Calculated properties

r2SCAN+rVV10 predicts that CO$_2$ on Mo(110) bearing a (2×1) half layer of O at threefold sites (not dissociated, surface concentration 0.89E14 cm-2) has a deformation energy of the surface of 0.58 eV, a molecular deformation energy on adsorption of 3.54 eV, an adsorbate-surface interaction energy relative to the deformed fragments of -4.68 eV, a nonlocal dispersion contribution to the adsorption energy of -0.31 eV, a change in zero-point energy upon adsorption of 0.00 eV and an ω$_{max}$ of the adsorbate (harmonic) of 1433 1/cm.